Formula; System; Theory; Remark; Result
the reaction cyclo[C(CHCH3)CHCHCHCH]* + O* → cyclo[C(CHCH2)CHCHCHCH]* + OH* on Ru(10-11); -; r2SCAN+rVV10//rev-vdW-DF2; not checked against measurements; energy of reaction with all species adsorbed separately 0.11 eV
SiO2(101) (α-cristobalite, single SiOH: 4.9 nm⁻²); "C atom (in a molecule with no bond to the surface; bonded to 2 O and C) of intact adsorbed acetic acid, coverage 0.61 per nm²"; PBEsol ΔSCF on r2SCAN+rVV10 geometries; "not checked against measurements; less sure, as electrons probably drifted into a level that the hole pulls down"; ΔBE(C 1s) vs. C bonded to 2 O and C in AcOH(g) 0.01 eV
gas-phase reaction GeMe3(OH) → GeMe3 + OH; -; a collision-limit estimate on ωB97M(2)//PBE0-D3(BJ); not checked against measurements; "log10(k∞,max/s⁻¹) at 200 °C -32.2; log10(k∞,max/s⁻¹) at 300 °C -23.5; log10(k∞,max/s⁻¹) at 400 °C -17.5"
pair of neutral B and Sb atoms in vacuum; lowest electronic state found, classical scattering by the repulsive part of the potential, Sb striking B at rest, by laboratory energy; scalar-relativistic r2SCAN; not checked against measurements; "nuclear stopping cross section at 1226 eV 489 eV Å²; nuclear stopping cross section at 3679 eV 820 eV Å²; nuclear stopping cross section at 12264 eV 1280 eV Å²; nuclear stopping cross section at 36791 eV 1620 eV Å²"